With r²SCAN+rVV10, we obtain for the (10-1) surface of RbSnS4 in P2_1/c, #14 a surface energy of 0.3 J/m^2.
Calculations on the (211) surface of G-phase Zr6Co7Al16 with r2SCAN meta-GGA yield a surface energy of 2.1 J/m^2.
With r2SCAN meta-GGA, we obtain for the (11-2) surface of MnGaF5 in C2/c a surface energy of 0.4 J/m^2.
With r2SCAN meta-GGA, we obtain for the (114) surface of La3Co4Si4 in Immm a surface energy of 1.2 J/m^2.
Calculations on the (101) surface of Ga27As25N2 in P1, #1 with r2SCAN meta-GGA (remark: may be polar) yield a surface energy of 0.8 J/m^2.
With r²SCAN+rVV10, we obtain for the (110) surface of Li2PdSb in F-43m, #216 a surface energy of 0.9 J/m^2.
With r2SCAN meta-GGA, we obtain for the (100) surface of TiTaN in Cmmm, #65 a surface energy of 2.4 J/m^2.
With r2SCAN meta-GGA, we obtain for the (10-11) surface of ZrRuSi in P-62m, #189 a surface energy of 2.4 J/m^2.
With r2SCAN meta-GGA, we obtain for the (20-21) surface of W2Mn3Si in P6_3/mmc, #194 a surface energy of 2.7 J/m^2.
Calculations on the (10-11) surface of CaMn2F6 in P-31m with r2SCAN meta-GGA yield a surface energy of 0.5 J/m^2.
Calculations on the (110) surface of Mn2Pd6Cu in P42/mnm with r2SCAN meta-GGA yield a surface energy of 1.7 J/m^2.
Calculations on the (110) surface of AgMg2InSe4 in Pmn21 with r²SCAN+rVV10 yield a surface energy of 0.5 J/m^2.
Calculations on the (11-23) surface of Lu2Co3Al in R-3m, #166 with r2SCAN meta-GGA yield a surface energy of 1.7 J/m^2.
With r2SCAN meta-GGA, we obtain for the (110) surface of PbZn31O16Se16 in C2, #5 a surface energy of 0.6 J/m^2.
Calculations on the (211) surface of Co2TaAl in Fm-3m, #225 with r2SCAN meta-GGA yield a surface energy of 3.1 J/m^2.
With r2SCAN meta-GGA, we obtain for the (100) surface of Li2GeN2 in P2_1/c, #14 a surface energy of 0.6 J/m^2.
With r²SCAN+rVV10, we obtain for the (210) surface of CuV2Te4 in Fd-3m, #227 a surface energy of 0.7 J/m^2.
With r2SCAN meta-GGA, we obtain for the (311) surface of PrEuPd4 in F-43m, #216 a surface energy of 1.2 J/m^2.
With r2SCAN meta-GGA, we obtain for the (231) surface of RuZn4 in I4/m, #87 a surface energy of 1.3 J/m^2.
With r²SCAN+rVV10, we obtain for the (102) surface of PbCu2S2 in Pnma, #62 (remark: may be polar) a surface energy of 0.6 J/m^2.
Calculations on the (001) surface of Fe6Ge5 in C2/m, #12 with r2SCAN meta-GGA yield a surface energy of 1.3 J/m^2.
Calculations on the (321) surface of ZrSb2 in Pnnm with r2SCAN meta-GGA yield a surface energy of 0.9 J/m^2.
Calculations on the (101) surface of defect chalcopyrite CdIn2Te4 in I-4 with r2SCAN meta-GGA yield a surface energy of 0.3 J/m^2.
With r2SCAN meta-GGA, we obtain for the (110) surface of IrAl5 in I4/mcm, #140 a surface energy of 1.2 J/m^2.